gamma-Li3AsO4 (Pnma): calculated and measured properties

Density. Calculations give 2.984 g/cm³ with DFT-PBE. Experiment gives 3.07 g/cm³ (orthorhombic).